Computed values

hcp Ru symmetric tilt grain boundary with boundary plane (10-13) and tilt axis [1-210], tension normal to the boundary at 0 K, lateral lattice fixed, 44-site bicrystal, minimum width 2.7 Å, boundary spacing 13 Å, 450 eV cutoff
functional: r2SCAN
mean lateral stress at maximum σn, tensile stresses positive: 16.4 GPa
shear component of the traction on the boundary plane at the maximum normal stress: 0.0 GPa

Zn substituting for Cu at the Σ5 (310)[001] symmetric tilt grain boundary in fcc Cu, one Zn atom per 0.20 nm² of boundary, pulled along its normal at 0 K with the lateral lattice held, 40-site bicrystal 3.6 Å across at its narrowest with boundaries 12 Å apart
functional: r2SCAN
mean lateral stress at maximum σn, tensile stresses positive: 11.2 GPa
shear component of the traction on the boundary plane at the maximum normal stress: 0.3 GPa